r2SCAN+rVV10 predicts that the etch step (*O)2SiF2 + CH3F(g) → (*O)SiF3 + *OCH3 (CH3F breaking the Si-O back bond; once the site has reacted with 1 HF) on a-SiO$_{2}$ (4.1 F/nm²) (at the Si that starts bonded to F at 1.56, F at 1.57, O at 1.60 and O at 1.60 Å, whose 1.60 Å bond breaks, 1.45 nm² cell) (remark: one patch of a glass that a learned potential made; one site of one small amorphous model; the surface is metastable, as it has a lower form; charges from the smooth valence density) has a summed Bader partial charge of the atoms supplied by the gas (transition state) of -0.10 e and a q$_{Bader}$ summed over the atoms from the gas (adsorbed product state) of -0.22 e.